Crystal; Symmetry; Case; Theory; Remark; Result; expt.
VZr₂HfSe₈; C2/m; -; DFT (LDA); -; magnetic moment 0.10 μ_B/atom; -
WTeSe; -; sheet; DFT (LDA); -; computed band gap E_g 0.00 eV; -
HfMoS₄; P6̄m2; -; LDA (VWN); -; D(E) averaged from about 0.4 eV below to about 0.4 eV above E_F 0.169 states/eV per atom; -
ordered Mg₀.₂₅Zn₀.₇₅Te; P4̄3m; -; PET-OMat-S (machine-learned potential); -; mixing energy relative to MgTe and ZnTe in the F4̄3m structure 11.10 meV atom⁻¹; -
VMgLiO₄; Cmcm; -; PW91; doubtful: it includes the strain energy of another functional's geometry; enthalpy of formation -2.55 eV/atom; -
SnGeSb₂Te₅(0 1 0); Cm; 9.1 Å thick film; DFT-PBEsol; -; work function φ 4.50 eV; -
AlGaPAs; Pmm2; -; PBE0@PBE; -; "computed widest band gap in the vicinity of the Fermi level 2.491 eV; computed highest occupied to lowest unoccupied eigenvalue gap 2.491 eV"; -
CaAsTe₃; R3̄; -; PBE+D3(BJ); -; "a 7.299 Å; unit cell dimension c 21.23 Å; mass density 5.064 g/cm^3; average nearest-neighbor distance 2.683 Å; mean layer spacing 7.077 Å"; -
SnTiSe₄; C2/m; -; DFT (LDA); -; D(E) averaged from about 0.2 eV below to about 0.2 eV above E_F 0.346 states/eV per atom; -
ordered Ge₀.₂Si₀.₈; Cm; neutral missing Ge atom (v_Ge) (site 2 of 2), Si-rich environment, 30 atoms per supercell; DFT-PBE; -; formation energy 3.33 eV; -
CrOCl (chromium(III) oxychloride); -; neutral missing Cl atom (v_Cl) in a sheet, supercell size: 24 atoms; DFT (LDA); -; "net spin magnetization integrated over the cell 25 μ_B; maximum site-projected spin moment 3.087 μ_B"; -
γ-cuprous chloride; -; -; DFT-HSE06; -; computed minimum direct band gap 2.397 eV; band gap 3.4 eV (direct)
LuY₂LaO₆; Pm; Hf replacing Y (Hf_Y) (7-fold site), 1/6 substitution; DFT-r2SCAN; -; "net spin magnetization integrated over the cell 1 μ_B; maximum site-projected spin moment 0.070 μ_B"; -
Zn₂CdMgO₄; Cm; Cu replacing Zn (Cu_Zn) (site 2 of 2), 1/8 substitution; DFT-PBEsol; doubtful: it includes the strain energy of another functional's geometry; energy of substitution 2.67 eV; -
Sn2GeSi; R3m; -; PET-OMAD-S (machine-learned potential); -; "Hill-averaged shear modulus G_H 27.39 GPa; Young's modulus E in the Hill approximation 70.27 GPa; elastic stiffness c11 95.42 GPa; elastic stiffness c12 35.90 GPa; elastic stiffness c13 30.21 GPa; elastic stiffness c33 101.1 GPa"; -
indium vanadate-V(0 1 0); -; 17.2 Å thick film; DFT-PBE; -; ionisation energy 6.83 eV; -
Sr₃P₄; P1; neutral missing Sr atom (v_Sr) (site 2 of 2), P-rich environment, 28 atoms per supercell; DFT (LDA); doubtful: it includes the strain energy of another functional's geometry; formation energy 2.17 eV; -
Ca₆N₂SbAs; Fm3̄m; -; PET-OMat-S+D3(BJ) (machine-learned potential); -; volume per atom 21.5 Å3/atom; -
C16 CuAl₂; -; -; DFT-PBE; -; D(E) averaged from about 0.4 eV below to about 0.4 eV above E_F 0.342 states/eV per atom; -
Al₄As₃PO₁₆; I4̄; -; DFT-PBEsol; -; mixing energy relative to AlAsO₄ and AlPO₄ in the I4̄ structure 1.568 meV atom⁻¹; -
orthorhombic germanium monosulfide; Pnma; two-dimensional crystal, 3 layers thick; rev-vdW-DF2; -; cleavage energy 0.49 J m⁻²; -
PtSSe; -; neutral antisite S on the Pt sublattice (S_Pt) in a sheet, 36-atom supercell, referenced to the pure elements; SevenNet-0 (machine-learned potential); -; formation energy 2.30 eV; -
Cd6Zn3HgSe2Te8; C2; -; SevenNet-0 (machine-learned potential); -; incompressibility 36 GPa; -
NbTaNa₂O₆; R3; -; DFT-PBE; -; volume per atom 13.3 Å3/atom; -